DFT results

Calculations on cubic zinc-blende ZnO with Zr substituted on 2.08% of the cation sites and 2.08% of the cation sites left vacant for charge compensation (cell and ions relaxed to zero stress, single Zn46ZrO48 SQS cell) with r2SCAN (remark: not checked against measurements) yield an a-axis length of 4.564 angstrom. Calculations on Pd on Hf's site in monoclinic HfO2 (space group P21/c) (charge +1, spin 1/2, about C1 symmetry, nucleus: O with 3 Hf at 2.03 to 2.16 Å, 2.94 Å from the atom with the most spin) with HSE06 yield a p contribution to the site's PAW-sphere spin magnetisation of 0.024 electrons.